Calculated properties

* tetragonal CoCuAl (No. 107): BEEF-vdW in-plane ρλ product 12.15 10⁻¹⁶ Ω m², c-axis resistivity–mean free path product 10.77 10⁻¹⁶ Ω m²
* trigonal NiCu<sub>2</sub> (No. 164): DFT (PBEsol) in-plane ρλ product 6.304 10⁻¹⁶ Ω m², c-axis resistivity–mean free path product 9.626 10⁻¹⁶ Ω m²
* hexagonal TiAuIn (No. 194): DFT (PBEsol) in-plane ρλ product 25.34 10⁻¹⁶ Ω m², c-axis resistivity–mean free path product 4.722 10⁻¹⁶ Ω m², Poisson's ratio (Hill) 0.342, polycrystalline longitudinal elastic wave velocity v<sub>l</sub> 4.171 km s⁻¹, S-wave velocity of the polycrystalline material 2.045 km s⁻¹, Θ<sub>D</sub> (elastic) 260.7 K
* Ti2WAl (P4/mmm): r2SCAN meta-GGA in-plane ρλ product 11.63 10⁻¹⁶ Ω m², c-axis resistivity–mean free path product 17.89 10⁻¹⁶ Ω m²
* TiVAl2 (I4/mmm): r2SCAN meta-GGA in-plane ρλ product 11.81 10⁻¹⁶ Ω m², c-axis resistivity–mean free path product 12.22 10⁻¹⁶ Ω m²
* tetragonal PdAg<sub>3</sub> (No. 139): r2SCAN meta-GGA in-plane ρλ product 10.84 10⁻¹⁶ Ω m², c-axis resistivity–mean free path product 9.870 10⁻¹⁶ Ω m²
* tetragonal YCuNiB<sub>2</sub>C (No. 119): DFT (PBEsol) in-plane ρλ product 9.303 10⁻¹⁶ Ω m², c-axis resistivity–mean free path product 13.88 10⁻¹⁶ Ω m², Poisson's ratio (Hill) 0.310, polycrystalline longitudinal elastic wave velocity v<sub>l</sub> 6.792 km s⁻¹, S-wave velocity of the polycrystalline material 3.562 km s⁻¹, Θ<sub>D</sub> (elastic) 535.3 K
* tetragonal Hf<sub>2</sub>ZrCu (No. 123): r2SCAN meta-GGA in-plane ρλ product 15.35 10⁻¹⁶ Ω m², c-axis resistivity–mean free path product 39.38 10⁻¹⁶ Ω m²
* Ca2Ir2GaSi (P4mm): DFT (PBEsol) in-plane ρλ product 19.11 10⁻¹⁶ Ω m², c-axis resistivity–mean free path product 24.15 10⁻¹⁶ Ω m², Poisson's ratio (Hill) 0.228, polycrystalline longitudinal elastic wave velocity v<sub>l</sub> 4.301 km s⁻¹, S-wave velocity of the polycrystalline material 2.553 km s⁻¹, Θ<sub>D</sub> (elastic) 310.4 K
* tetragonal IrPd<sub>3</sub> (No. 139): DFT (PBEsol) in-plane ρλ product 5.430 10⁻¹⁶ Ω m², c-axis resistivity–mean free path product 8.812 10⁻¹⁶ Ω m²
* trigonal PdTeSe (No. 156): r2SCAN meta-GGA in-plane ρλ product 15.10 10⁻¹⁶ Ω m², c-axis resistivity–mean free path product 17.83 10⁻¹⁶ Ω m²
* tetragonal TiIrGeSi (No. 99), same cell size and shape as RuIrGeSi: DFT (PBEsol) in-plane ρλ product 11.60 10⁻¹⁶ Ω m², c-axis resistivity–mean free path product 13.58 10⁻¹⁶ Ω m²